[r2SCAN on HSE06 geometries] quartz (O2Si) (P3221), As-N pair (As_Si–N_O), charge -1, spin 1/2, about C1 symmetry, nucleus: Si with 4 O at 1.60 to 1.63 Å, 3.08 Å from the atom with the most spin (remark: this charge is never the stable one): ∫(ρ↑ − ρ↓) dV over the atom's Voronoi cell = 0.001 electrons
[HSE06//r2SCAN+rVV10] fluorinated wz-ZnO(0001) (5.6 μ-F/nm²) + 0.9 adsorbed HF/nm², 1.08 nm² cell (remark: a rebuilt layer, which a real surface needn't reach; the polar slab has an unscreened field): valence band edge of the top half of the slab, referenced to the vacuum level = -7.42 eV, CBM of the slab's upper half vs. vacuum = -4.49 eV
[harmonic transition-state theory on rev-vdW-DF2] the reaction acac* + HCOOH* → Hacac* + HCOO* on Ir(111), Hacac: acetylacetone (enol), acac: acetylacetonate (remark: this method missed its lab check on barriers): log10 of the forward rate constant in s⁻¹ at 200 °C, per site at unit coverages = 12.2, log10 of the forward rate constant in s⁻¹ at 300 °C, per site at unit coverages = 12.2, log10 of the forward rate constant in s⁻¹ at 400 °C, per site at unit coverages = 12.2, lg(k_rev/s⁻¹) at 300 °C, site-normalised, unit coverages = 8.9
[CCSD(T)//ωB97X-D3(BJ)] the gas-phase dissociative ionization e⁻ + MnH(CO)2 → Mn(CO)2⁺ + H + 2 e⁻ (remark: not checked against measurements; a ground state's spin is unsure): thermodynamic threshold energy at 0 K = 9.03 eV
[DD-RSH-CAM] anatase (O2Ti), interstitial Mg (remark: a lower state may be missing; this method missed its lab check on levels): emission bandwidth at room temperature for hole capture by a center of charge +1 = 0.71 eV
[PBE0-D3(BJ) on r2SCAN+rVV10 geometries] Si40O40N18C10H14 model of amorphous SiOCN with 11 at.% hydrogen, reaction Si-O + H2O → Si-OH + H-O of one molecule with one Si-O bond, at one 1.66 Å bond picked as typical, with the attacked Si bonded to 2 O, 1 N and 1 C, and the leaving O to 2 Si at an angle of 120° to the bond (remark: barely checked against measurements; the glass is a bond-switching model; probably about 0.2 eV too low, to judge by coupled cluster on molecules; the attacked bond doesn't fully break): relative TS energy ΔE_TS (w.r.t. the gas-phase reactant and guest-free glass) = 1.58 eV, activation energy E_a from the lowest-energy pre-reaction state at the bond = 2.00 eV
[HSE06-D3(BJ)//r2SCAN+rVV10] chlorinated α-Al2O3(0001), with 5.1 terminal Cl and 5.1 bridging OH per nm², etch step *AlCl + HCl(g) → *AlCl-Cl + H (on 1 Cl) (HCl splitting its H-Cl bond), 1.37 nm² cell (remark: not checked against measurements; other bonds change too; the product isn't quite the equation's): E_a,rev = 0.61 eV
[ωB97M-V//ωB97X-D3(BJ)] intermediate in the formation of Ta(NH2NH)Br4 and HBr from TaBr5 and N2H4 by vapor-phase protonolysis, singlet, whose only reacting bonds are the old H-N and the new Ta-N (remark: not checked against measurements): enthalpy relative to the separated reactants at 298 K = -46.2 kJ mol⁻¹
[r2SCAN+rVV10] a 6-atom Ru cluster on bare WC(0001), ending in W, lowest form found, unreacted with the surface (remark: this method missed its lab check): binding energy per atom relative to isolated adatoms (positive = bound) = 0.47 eV, adatom detachment energy (one atom, final state an isolated adatom) = 1.09 eV, formation energy per metal atom (reference: bulk metal) = 0.23 eV, energy released per atom on forming the adsorbed cluster from free gas-phase atoms (positive if exothermic) = 6.44 eV, E_frag (3 + 3 atoms, fragments adsorbed) = 1.44 eV
[rev-vdW-DF2 with HSE06 band edges] B-Nb2O5 (C2/c), Mg on Nb's site, with the pure elements as reservoirs (remark: not checked against measurements): midgap formation energy = 4.48 eV, most stable charge state with the Fermi level at midgap = -3 e
[DFT (r2SCAN)] single N-for-O substitution in an amorphous oxide with cation composition In:Ga:Zn = 4:2:3, at an O site originally bonded to In at 2.07 Å, In at 2.10 Å, In at 2.17 Å (remark: a learned potential made the glass; not checked against measurements, and a related check on crystals missed; a single hole may be bound too weakly; one site in one model): effective electron–electron correlation energy U = 0.57 eV
[RPBE//r2SCAN+rVV10] H-terminated Si0.5Ge0.5(100)-(2×1) with one H per dimer atom, etch step (*GeH)(*Si)2SiH + H2O(g) → (*Si)2SiH(OH) + *GeH2 (H2O breaking the Si-Ge dimer bond), at the Si that starts bonded to H at 1.49, Si at 2.35, Si at 2.36 and Ge at 2.46 Å, whose 2.46 Å bond breaks, 1.22 nm² cell (remark: not checked against measurements; one random arrangement of the alloy): energy of adsorption before reaction (negative = favourable) = 0.08 eV, product energy relative to the separated reactants = -0.21 eV
[CCSD(T)//ωB97X-D3(BJ)] the gas-phase dissociative electron attachment e⁻ + ScH2(NH2) → ScH(NH2) + H⁻ (remark: not checked against measurements): thermodynamic threshold energy at 0 K = 2.48 eV
[r2SCAN ΔSCF] 4H-CSi (P63mc), F-F pair (F_C–F_i), 4H polytype, charge 0, on the C site with 4 Si at 1.89 Å, atom: F with 2 Si at 1.76 to 1.82 Å and 1 F at 2.04 Å, part of the defect (remark: such values missed their lab check, which had only other elements): initial-state F 1s binding-energy shift with respect to the F_C defect with charge +1 = -1.05 eV
[DD-RSH-CAM] YAG (Al5O12Y3) (Ia-3d), Hf incorporated on the Y sublattice (remark: a lower state may be missing; this method missed its lab check on levels): emission bandwidth at room temperature for hole capture by a center of charge 0 = 0.71 eV
[scalar-relativistic r2SCAN] Se–Nb pair (neutral atoms, isolated), lowest electronic state found, relative to the separate atoms (remark: not checked against measurements): energy relative to the separated atoms at R = 0.7 Å = 659.6 eV, energy relative to the separated atoms at R = 0.8 Å = 405.4 eV, energy relative to the separated atoms at R = 0.9 Å = 259.6 eV, energy relative to the separated atoms at R = 1 Å = 168.8 eV, energy relative to the separated atoms at R = 1.1 Å = 110.5 eV, energy relative to the separated atoms at R = 1.2 Å = 72.25 eV
[a collision-limit estimate on ωB97M-V//PBE0-D3(BJ)] gas-phase reaction HfCl3 → HfCl2 + Cl (remark: not checked against measurements; spin-contaminated): log₁₀ of the upper-bound high-pressure-limit rate coefficient in s⁻¹ at 200 °C = -37.8, log₁₀ of the upper-bound high-pressure-limit rate coefficient in s⁻¹ at 300 °C = -28.3, log₁₀ of the upper-bound high-pressure-limit rate coefficient in s⁻¹ at 400 °C = -21.7
[DFT (r2SCAN)] F-43m GaAs with [Bi_As] = 1.4×10²¹ cm⁻³ (6.25% of As sites), periodic array of neutral dopants, at the undoped r2SCAN lattice, no spin-orbit coupling (remark: the same calculation in HSE06 missed its lab check): calculated ΔE_g on doping (host-like band edges) = -0.101 eV
[hybrid DFT (HSE06)] interstitial H near the Ge(001)/GeO2 interface, 4.2 Å into the Ge from interface 1, bonded to 2 Ge at charge +1, bonded to 1 Ge at charge -1 (remark: one site in one model; shallow levels aren't counted; its rebonding leaves an atom further out short of a bond): equilibrium trap charge state with E_F at E_v of Ge = 1 e, equilibrium charge state at E_F = E_C in Ge = -1 e
[scalar-relativistic r2SCAN] an isolated pair of neutral O atoms, lowest electronic state found, the interaction energy over the bare nuclei's repulsion (remark: not checked against measurements): screening function at an interatomic distance of 0.3 Å = 0.224, screening function at an interatomic distance of 0.35 Å = 0.182, screening function at an interatomic distance of 0.4 Å = 0.145, screening function at an interatomic distance of 0.45 Å = 0.114, screening function at an interatomic distance of 0.5 Å = 0.0887, screening function at an interatomic distance of 0.6 Å = 0.0517
[hybrid DFT (HSE06)] V_O defect in amorphous In-Ga oxide, In/Ga = 2/1 (remark: a learned potential made the glass; not checked against measurements): σ(E_m) for long-range migration from the deepest site, over samples, q = +2 = 0.18 eV
[transition-state theory on ωB97M-V//PBE0-D3(BJ) with Lindemann falloff] gas-phase reaction Hf(N(CH3)2)4 → HfH(N(CH3)2)3 + CH3NCH2 (remark: this method missed its lab check on main-group rates; the saddle lies below the separated products): lg(k/s⁻¹) at 300 °C in 100 Pa of N2 = -3.0
[RPBE ΔSCF on r2SCAN+rVV10 geometries] Mo(110) surface with a 1/2 ML (2×1) oxygen overlayer in threefold sites, surface Mo atom (bonded to 2 O and 10 Mo, and to C of the adsorbate; 1.1 Å below the adsorbate-free surface's top heavy atom) beside reacted AlMe2(OiPr) (split into C4H10AlO (on Mo and O) and CH3 (on Mo)), coverage 0.89 per nm² (remark: its lab check passed, but had no case like this; other products may be lower): E_B(Mo 3d5/2) (E_F = 0, calibrated to one experimental line) = 228.30 eV, Mo 3d5/2 binding energy shift relative to the substrate peak = 0.41 eV
[HSE06-D3(BJ)//r2SCAN+rVV10 with a CCSD(T) cluster correction] Si(111), with one H on each top Si atom, etch step (*Si)GeBr3 → *SiBr + GeBr2(g) (GeBr2 leaving), 1.15 nm² cell (remark: r2SCAN+rVV10 missed its lab check on barriers): activation barrier = 1.24 eV, reverse barrier from the adsorbed products = 0.83 eV
[DFT (r2SCAN)] AlRu (Pm-3m), S hopping between interstitial positions, at the highest saddle for diffusion in three dimensions, S next to 4 Ru and 3 Al, host Ru displaced off the lattice sites: d_min(S-Ru) = 2.08 Å, d_min(S-Al) = 2.12 Å, S–vacancy distance (vacancy on the nearest ideal Ru site) = 1.24 Å, S jump distance = 2.11 Å
[PBEsol + dilute-defect thermodynamics] Al3Os2 (I4/mmm), Os interstitial (remark: not checked against measurements): effective defect formation energy in the stoichiometric compound at low temperature = 6.93 eV
[DFT (r2SCAN)] InGaZnO4 (amorphous), O atom (bonded to 2 In and 1 Zn; 3.26 Å from the defect) at interstitial H (charge -1; as a hydroxyl; nearest metals Ga at 2.4 Å, Zn at 2.6 Å, In at 2.8 Å, Ga at 3.1 Å and Zn at 3.3 Å) (remark: such values missed their lab check; a learned potential made the glass; metals trap two of the electrons, and in HSE06 such forms are almost never as stable as charge +1; includes a lasting rearrangement of the glass): ¹⁷O quadrupole coupling constant (C_Q) = 5.39 MHz, EFG tensor asymmetry = 0.14
[optB88-vdW//rev-vdW-DF2] elementary step SiH3F* + * → SiH3* + F* on NiSi2(111) with Si termination (remark: the same calculation in rev-vdW-DF2 missed its lab check): activation energy from the adsorbed reactant = 0.95 eV, apparent activation barrier, referenced to the gas-phase reactant = 0.66 eV
[rev-vdW-DF2 on r2SCAN+rVV10 geometries] hydrogenated amorphous silicon carbonitride (SiCN:H) with 39% H (modelled as Si36N22C28H54), reaction Si-C + NH3 → Si-NH2 + H-C of one molecule with one Si-C bond, at one 1.85 Å bond picked as typical, with the attacked Si bonded to 1 N and 3 C, and the leaving C to 1 H and 3 Si at angles of 104°, 111° and 116° to the bond (remark: the same calculation in r2SCAN+rVV10 missed its lab check on reaction energies; the glass is a bond-switching model; other bonds change too): reaction energy relative to the gas-phase molecule and the pristine glass (negative = exothermic) = 1.73 eV
[rev-vdW-DF2//r2SCAN+rVV10] HF adsorbed on a free monolayer of h-BN, coverage 0.74 per nm², intact (remark: not checked against measurements): electronic adsorption energy ΔE_ads, exothermic negative = -0.20 eV
[PBEsol + Boltzmann transport with a constant relaxation time] Al2CaSi2 (P-3m1), r2SCAN structure (remark: the same calculation in r2SCAN missed its lab check on Hall coefficients for a constant mean free path; a component's sign depends on the scattering that is assumed; may not be converged; so anisotropic that a polycrystal's value can lie far from the mean): low-field Hall coefficient R_0 for H ∥ a at T = 295 K = 2.37 ×10⁻¹⁰ m³/C, initial slope dρ_H/dB of the ordinary Hall resistivity at 295 K for B ∥ c (negative if electron-like) = -7.44 ×10⁻¹⁰ m³/C, ordinary Hall coefficient R_0 in the weak-field limit at 295 K, averaged over directions (negative for electron-like carriers) = -0.903 ×10⁻¹⁰ m³/C
[DFT (r2SCAN)] N on O's site in amorphous In-Zn oxide (In:Zn = 5:1), at an O site originally bonded to Zn at 1.97 Å, Zn at 2.01 Å, In at 2.16 Å, In at 2.18 Å (remark: a learned potential made the glass; not checked against measurements, and a related check on crystals missed; a single hole may be bound too weakly; one site in one model; in a larger cell the conduction band may take its electrons): effective electron–electron correlation energy U = 0.25 eV